Computed values

## reaction Co(cyclo[C(CHCH3)CHCHCHCH])(EtCp)* → Co(EtCp)* + cyclo[C(CHCH3)CHCHCHCH]* on Co/Si-terminated CoSi2(110)
rev-vdW-DF2 results
remark: this method puts whole depositions too far uphill
Δ_rE for separately adsorbed species: -1.92 eV

## (101̄0) face of AlN with all outermost Al singly NH₂-terminated and all outermost N singly H-terminated, reaction N-AlEt2* + NH2 → N-AlEt(CH2CH2)* + NH3 (hydrogen abstraction by a radical; following N-H* + AlEt3 → N-AlEt2* + C2H6; the grafted Al is bonded to one N and one NH2 of the surface), periodic cell with a 0.93 nm² cross section
r²SCAN+rVV10 results
remark: not checked against measurements
reaction energy with reactants and products at infinite separation: -0.66 eV
energy change on going from infinitely separated reactants to surface-bound products, before any desorb: -1.10 eV
desorption energy of the gas-phase product: 0.44 eV

## (0001)-oriented β-Si₃N₄ covered by OH and NH species at respective areal densities of 6.0 and 6.0 per nm², etch step (*N)2Si(OH)2 + H2O(g) → (*N)Si(OH)3 + *NH (H2O breaking the Si-N back bond; once the site has reacted with 1 H2O; the site also has a dative bond to *NH2), periodic slab with a lateral area of 1.50 nm²
HSE06-D3(BJ)//r²SCAN+rVV10 results
remark: not checked against measurements; other bonds change too; the surface is metastable, as it has a lower form
energy change on forming the product from the separated reactants at the most favourable site identified: -1.76 eV

## W(110), with half a layer of O in threefold hollows (2×1), reaction AlMe3 → AlMe2* + Me* (dissociative adsorption), 1.13 nm² cell
RPBE//r²SCAN+rVV10 results
remark: not checked against measurements
energy of reaction, from isolated reactants to product: -0.71 eV
best-site reaction energy, separated reactants to product (best of the sites found): -0.77 eV

## CH₃CH₂OH* → CH₂CH₂OH* + H* on Rh(111) at an hfac precoverage of 1.3 nm⁻², 1.57 nm² cell, hfac: hexafluoroacetylacetonate
r²SCAN+rVV10//rev-vdW-DF2 results
remark: not checked against measurements; the slab's lower magnetic state isn't used
Δ_rE for separately adsorbed species: 0.01 eV

## reaction HCl* → Cl* + H* on Ni-terminated δ-Ni2Si(100) (axes b < a < c) precovered with 2.9 PF3 per nm², simulation cell of 1.05 nm² in the surface plane
rev-vdW-DF2 results
remark: not checked against measurements
Δ_rE for separately adsorbed species: -1.01 eV

## reaction ZrCpCl* → Zr(Cp)* + Cl* on Al-terminated D023-ZrAl3(110)
optB88-vdW//rev-vdW-DF2 results
remark: this method puts whole depositions too far uphill
Δ_rE for separately adsorbed species: -0.09 eV

## Ge(110) with one F bonded to every outermost Ge atom, etch step (*Ge)GeF3 + Br(g) → *Ge• + GeBrF3(g) (Br• breaking the last Ge-Ge back bond; once the site has reacted with 2 F2), lateral cell area of 1.36 nm²
RPBE//r²SCAN+rVV10 results
remark: not checked against measurements; other bonds change too; without the halogen atom's spin-orbit coupling
ΔE (separated reactants → separated products): -3.00 eV
E(adsorbed products) − E(separated reactants): -2.47 eV

## Al(CH₃CH(CH₂)CH₃)3Cl* → Al(CH₃CH(CH₂)CH₃)3* + Cl* on the Al/Ru-terminated RuAl(110) surface
rev-vdW-DF2 results
remark: this method puts whole depositions too far uphill
Δ_rE for separately adsorbed species: -0.92 eV

## surface dissociation step C₂H₅* + * → C₂H₄* + H* on Hf/N-terminated HfN(100)
RPBE//rev-vdW-DF2 results
remark: not checked against measurements
Δ_rE for separately adsorbed species: 0.31 eV

## TaCl* dissociation to Ta* + Cl* on Al-precovered (17.2 nm⁻²) Al-terminated Al₃Ta(110), simulation cell of 1.4 nm² in the surface plane
r²SCAN+rVV10//rev-vdW-DF2 results
remark: this method puts whole depositions too far uphill; the surface itself rearranges; an adsorbed state may be short-lived
Δ_rE for separately adsorbed species: 1.51 eV

## CNH* → CN* + H* on Al/Cu-terminated η2-CuAl(001) (axes b < c < a)
rev-vdW-DF2 results
remark: not checked against measurements
Δ_rE for separately adsorbed species: -0.56 eV